* trigonal B1 Br1 O3 Pb2 in P321: DFT (r2SCAN) lowest optical-branch frequency at the BZ center (negative for an imaginary mode) 63.39 cm^-1, average lattice thermal conductivity at 300 K 0.945 W/m-K, κ$_{ph}$(300 K) perpendicular to the c axis 1.123 W/m-K, phonon thermal conductivity along the c-axis at 300 K 0.589 W/m-K, lattice thermal conductivity (κ$_{xx}$ + κ$_{yy}$ + κ$_{zz}$)/3 at 300 K with one isotope per element 0.982 W/m-K
* tetragonal Cr1 V7 in I4/mmm: PET-MAD-S 1.6 (machine-learned potential) lowest optical-branch frequency at the BZ center (negative for an imaginary mode) 153.1 cm^-1
* tetragonal Al1 Au1 Ta2 in I4/mmm: DFT-PBEsol lowest optical-branch frequency at the BZ center (negative for an imaginary mode) 98.98 cm^-1, basal-plane resistivity due to electron-phonon scattering at 300 K 11.46 micro-ohm cm, phonon-limited resistivity along the c axis at 300 K 25.82 micro-ohm cm, electron-phonon coupling constant λ 0.339, electron MFP at 300 K 9.302 nm
* tetragonal In2 Ir2 La1 in I4/mmm: DFT-PBEsol lowest optical-branch frequency at the BZ center (negative for an imaginary mode) 31.00 cm^-1
* rhombohedral Ba2 La1 O6 Ru1 in R-3, under uniaxial strain of -2% in the [11-20] direction: hybrid DFT (HSE06) (remark: not the ground state) lowest optical-branch frequency at the BZ center (negative for an imaginary mode) 55.11 cm^-1
* Cs2RbSbF6 in Fm-3m: HSE12s+SOC lowest optical-branch frequency at the BZ center (negative for an imaginary mode) -103.5 cm^-1
* orthorhombic Cd3 Se4 Zn1 in Amm2: DFT (r2SCAN) lowest optical-branch frequency at the BZ center (negative for an imaginary mode) 34.13 cm^-1
* orthorhombic Al2 Rh1 Ru2 Ti1 in Cmmm: DFT (r2SCAN) lowest optical-branch frequency at the BZ center (negative for an imaginary mode) 136.1 cm^-1
* Li2Ba2SbBi in P-6m2: DFT-PBEsol lowest optical-branch frequency at the BZ center (negative for an imaginary mode) 56.95 cm^-1
* Cu2SiS3 in Cmc21, +1.5% biaxial strain in the (010) plane: DFT-PBEsol lowest optical-branch frequency at the BZ center (negative for an imaginary mode) 69.82 cm^-1, relative permittivity ε$_r$ (electronic contribution, averaged over directions) 9.265, direction-averaged n(0) 3.044
* CaSnSSe in Pmm2: DFT (LDA) lowest optical-branch frequency at the BZ center (negative for an imaginary mode) 25.13 cm^-1
* trigonal Pd2 Pt3 in P-3m1: DFT-PBEsol lowest optical-branch frequency at the BZ center (negative for an imaginary mode) 33.37 cm^-1
* monoclinic C1 Si7 in Pm: GFN1-xTB (tight binding) lowest optical-branch frequency at the BZ center (negative for an imaginary mode) 92.13 cm^-1
* tetragonal Al2 S1 Si1 in I-42d, under uniaxial strain of +1% in the [100] direction: DFT (r2SCAN) lowest optical-branch frequency at the BZ center (negative for an imaginary mode) 128.8 cm^-1, average lattice thermal conductivity at 300 K 23.60 W/m-K, κ$_{ph}$(300 K) perpendicular to the c axis 23.73 W/m-K, phonon thermal conductivity along the c-axis at 300 K 23.33 W/m-K, lattice thermal conductivity (κ$_{xx}$ + κ$_{yy}$ + κ$_{zz}$)/3 at 300 K with one isotope per element 23.77 W/m-K
* monoclinic Ge1 Si5 Sn2 in Pm: DFT-PBEsol lowest optical-branch frequency at the BZ center (negative for an imaginary mode) 43.80 cm^-1
* monoclinic Al1 In3 P3 Sb1 in Pm, under uniaxial strain of +2.4% in the [100] direction: DFT (r2SCAN) lowest optical-branch frequency at the BZ center (negative for an imaginary mode) 47.59 cm^-1
* rhombohedral Sc2 Se1 Te2 in R-3m, [1-100]–[11-20] shear strain: +1.5%: r2SCAN+rVV10 lowest optical-branch frequency at the BZ center (negative for an imaginary mode) 53.64 cm^-1
* antifluorite Li2Te in Fm-3m: SevenNet-0 (machine-learned potential) lowest optical-branch frequency at the BZ center (negative for an imaginary mode) 208.9 cm^-1
* cubic Mo4 Nb1 Ti1 in F-43m: hybrid DFT (HSE06) lowest optical-branch frequency at the BZ center (negative for an imaginary mode) 168.2 cm^-1
* Sn3InO in Pm-3m, -1% biaxial strain in the (001) plane: DFT (r2SCAN) lowest optical-branch frequency at the BZ center (negative for an imaginary mode) -217.9 cm^-1
* tetragonal Mg1 O4 Se1 in I-4, +1.5% isotropic strain within the (001) plane: DFT (r2SCAN) lowest optical-branch frequency at the BZ center (negative for an imaginary mode) 99.43 cm^-1, relative permittivity ε$_r$ (electronic contribution, averaged over directions) 2.099, direction-averaged n(0) 1.449, signed birefringence (n$_ε$ − n$_ω$) 0.000
* tetragonal Al1 Co2 Si1 in P4/mmm: HSE12s lowest optical-branch frequency at the BZ center (negative for an imaginary mode) 219.7 cm^-1
* MgAlGaSnAs4 in I-4, at 3 GPa: HISS lowest optical-branch frequency at the BZ center (negative for an imaginary mode) 77.41 cm^-1
* tetragonal In1 Mg2 Sn1 Sr1 in I4mm, [110]–[001] shear strain: +5.4%: DFT-PBEsol lowest optical-branch frequency at the BZ center (negative for an imaginary mode) 69.19 cm^-1
* cubic Li1 Ni1 Si1 Y1 in F-43m, cell parameters taken from LiYPdSi: MACE-MPA-0 (machine-learned potential) lowest optical-branch frequency at the BZ center (negative for an imaginary mode) 131.9 cm^-1
* BiFeB2O6 in R-3, on the lattice of YFeB2O6: DFT (r2SCAN) lowest optical-branch frequency at the BZ center (negative for an imaginary mode) 115.5 cm^-1
* tetragonal Au1 Cl2 Cs3 in I4/mmm: rev-vdW-DF2 lowest optical-branch frequency at the BZ center (negative for an imaginary mode) 25.06 cm^-1
* orthorhombic Ga3 N4 Y1 in Pmm2: r2SCAN+D3(BJ) lowest optical-branch frequency at the BZ center (negative for an imaginary mode) 113.0 cm^-1, relative permittivity ε$_r$ (electronic contribution, averaged over directions) 6.095, direction-averaged n(0) 2.469
* Cr3Si-type Ti$_3$Pt, -1% isotropic strain within the (111) plane: PET-OMAD-S (machine-learned potential) lowest optical-branch frequency at the BZ center (negative for an imaginary mode) 122.0 cm^-1
* Hf3SSe4Te in P3m1, +1% uniaxial strain along [11-20]: r2SCAN+D3(BJ) lowest optical-branch frequency at the BZ center (negative for an imaginary mode) 17.15 cm^-1
* trigonal Hf1 S3 Se5 Sn3 in P3m1: r2SCAN+D3(BJ) lowest optical-branch frequency at the BZ center (negative for an imaginary mode) 14.46 cm^-1
* InGaAl2N4 in P-42m, at 5 GPa: DFT-PBEsol lowest optical-branch frequency at the BZ center (negative for an imaginary mode) 152.2 cm^-1, average lattice thermal conductivity at 300 K 95.81 W/m-K, κ$_{ph}$(300 K) perpendicular to the c axis 103.9 W/m-K, phonon thermal conductivity along the c-axis at 300 K 79.64 W/m-K, lattice thermal conductivity (κ$_{xx}$ + κ$_{yy}$ + κ$_{zz}$)/3 at 300 K with one isotope per element 98.23 W/m-K